Computed values

Task: estimate the r2SCAN meta-GGA result for cubic IrCu2Al in F-43m, cubic.
Answer: density 11.26 g/cm^3, mean distance to the closest neighbouring atom 2.550 Å, a-axis length 5.890 Å and mean bond length between the Ir site and its 8 nearest neighbours 2.550 Å

Task: estimate the PET-OMat-S+D3(BJ) (machine-learned potential) result for tetragonal RbMg4P2As in P4/mmm, tetragonal.
Answer: bulk modulus B_0 36 GPa